First-principles data

Crystal  Symmetry  Case  Functional  Remark  Result
Ta2Nb3CN4  P-6m2  vanadium replacing Nb (site 2 of 2), 1 out of 12  PBEsol  -  DOS within ~0.4 eV of EF 0.320 states/eV per atom
USbTe  P4/nmm  Hf_{U} center, 1 out of 8  LDA  -  DOS within ~0.4 eV of EF 2.097 states/eV per atom; spin polarization near the Fermi level 84.18 %; M_tot per cell 17.91 μB; highest spin magnetic moment among all atomic sites 2.345 μB
L12 TiPt3  -  -  v2-sregTM  -  DOS within ~0.4 eV of EF 0.746 states/eV per atom
Ge2BiGaTe5  R3m  Al_{Ge} center (site 1 of 2), 12.5% Al substitution  r2SCAN  -  DOS within ~0.4 eV of EF 0.305 states/eV per atom
W3CoB3  Cmcm  Nb_{W} center (15-fold site), 1 out of 18  r2SCAN+SOC  -  DOS within ~0.4 eV of EF 0.411 states/eV per atom
Ga6N5As  Cm  -  r2SCAN  -  DOS within ~0.4 eV of EF 0.035 states/eV per atom
Y2Rh4AlGe3  P-4m2  -  LAK  -  DOS within ~0.4 eV of EF 0.556 states/eV per atom
WMo2VTe8  Pmm2  -  HSE06  -  DOS within ~0.4 eV of EF 0.261 states/eV per atom; spin polarization near the Fermi level -21.83 %; highest spin magnetic moment among all atomic sites 1.669 μB
Pt6ZnSb  P4/mmm  -  HSE06  -  DOS within ~0.4 eV of EF 0.397 states/eV per atom
IrCu2In3  C2/m  -  HSE06  -  DOS within ~0.4 eV of EF 0.254 states/eV per atom
orthorhombic dicobalt silicide  -  Ga_{Co} center (site 2 of 2), 1 out of 16  v2-sregTM  -  DOS within ~0.4 eV of EF 0.698 states/eV per atom; spin polarization near the Fermi level -13.04 %; M_tot per cell 7.215 μB; highest spin magnetic moment among all atomic sites 0.798 μB
Pt3Ag3Te8  R-3m  P_{Te} center (next to 1 Ag and 3 Pt), 1 out of 16  r2SCAN  -  DOS within ~0.4 eV of EF 0.483 states/eV per atom
In3Te4  R-3m  -  optB88-vdW  -  DOS within ~0.4 eV of EF 0.265 states/eV per atom
MnAu2Ga  Fm-3m  V_{Ga}^0 center, 32 atoms per supercell  PBEsol  -  DOS within ~0.4 eV of EF 0.434 states/eV per atom; spin polarization near the Fermi level -19.36 %; M_tot per cell 31.74 μB; highest spin magnetic moment among all atomic sites 3.991 μB
ZrNi6Si4  P-6m2  Al_{Si} center (6-fold site), 1 out of 12  LDA  -  DOS within ~0.4 eV of EF 0.513 states/eV per atom
C15 TiCo2  -  Cr_{Co} center, 25% Cr substitution  LDA  -  DOS within ~0.4 eV of EF 1.238 states/eV per atom
Sn3Ge3Si  Imm2  Si_{i}^0 center, 28 atoms per supercell  N12  -  DOS within ~0.4 eV of EF 0.197 states/eV per atom
Ti4Ni3  R-3  Hf substituting for Ti (site 1 of 3), 1 in 16  HSE06  -  DOS within ~0.4 eV of EF 0.721 states/eV per atom
ordered Sc2Co3In0.5Ga0.5  P-3m1  -  HSE06  doubtful: it relaxed to a cell whose proportions differ from the given one's by over 8%  DOS within ~0.4 eV of EF 0.440 states/eV per atom; spin polarization near the Fermi level -26.45 %; highest spin magnetic moment among all atomic sites 1.979 μB; alloy formation enthalpy from the P63/mmc parent compounds Sc2Co3Ga and Sc2Co3In -214.0 meV per atom
fluorite plutonium dioxide  -  H_{i}^0 center, 24 atoms per supercell  r2SCAN  doubtful: the cells may be in different spin or electronic states, so their differences needn't come from the stated change  DOS within ~0.4 eV of EF 0.413 states/eV per atom
HfPd8Al2  Immm  V_{Al}^0 center, 33 atoms per supercell  PBEsol  -  DOS within ~0.4 eV of EF 0.403 states/eV per atom
Ca2RhNiGe2  P-4m2  -  r2SCAN+rVV10  -  DOS within ~0.4 eV of EF 0.744 states/eV per atom
Th7Te12  P-6  V_{Te}^0 center (site 3 of 4), 38 atoms per supercell  HISS  -  DOS within ~0.4 eV of EF 0.249 states/eV per atom
Ba2Zn  I4/mmm  Ag substituting for Zn, 1 in 9  r2SCAN+rVV10+SOC  -  DOS within ~0.4 eV of EF 0.913 states/eV per atom
MgScZr  P4/nmm  neutral O interstitial, 24-atom cell  SCAN  -  DOS within ~0.4 eV of EF 0.855 states/eV per atom
Ti3Pd5  P4/mmm  Hf_{Pd} center (next to 9 Pd and 5 Ti), 1 out of 20  r2SCAN+SOC  -  DOS within ~0.4 eV of EF 0.838 states/eV per atom
TaMo3  P4/mmm  vanadium replacing Mo (site 1 of 4), 1 out of 24  r2SCAN+SOC  -  DOS within ~0.4 eV of EF 0.540 states/eV per atom
LaTiGe3  P6_3/mmc  Y_{La} center, 1 out of 6  HSEsol  -  DOS within ~0.4 eV of EF 0.216 states/eV per atom
Hf2TiNi2  C2/m  Pd_{Ni} center, 1 out of 14  HSE06  doubtful: the cells may differ in a second way, such as a distortion that only some of them made, so their differences needn't come from the stated change  DOS within ~0.4 eV of EF 0.745 states/eV per atom
Ca6Mg3Cu11AuGa9  C222  -  vdW-DF2  -  DOS within ~0.4 eV of EF 0.484 states/eV per atom
AuAg4In7  Amm2  -  PBEsol  -  DOS within ~0.4 eV of EF 0.373 states/eV per atom
La3Ru2Zn9  C2/m  Ca_{La} center (17-fold site), 1 out of 6  r2SCAN+D3(BJ)  -  DOS within ~0.4 eV of EF 0.587 states/eV per atom